[WC] TlSe-type indium monotelluride(100) surface, 12.9-Å-thick slab (remark: doubtful: it includes the strain energy of another functional's geometry): γ_surf = 0.19 J/m^2
[LDA] InGaS3(110) surface (C2/m), 11.0-Å-thick slab (remark: doubtful: it includes the strain energy of another functional's geometry): γ_surf = 0.81 J/m^2